tetragonal CuHgTe2 (102) [I-42d] | r2SCAN+rVV10 | work function 5.34 eV
inverse perovskite Ba3OPb (211) | r2SCAN | work function 2.02 eV
orthorhombic NiSc2Si3 (110) [Pmmn], ISPIN = 1 | r2SCAN | work function 4.16 eV
BaCuTe2 [P4/nmm], (001) surface | r2SCAN | work function 4.84 eV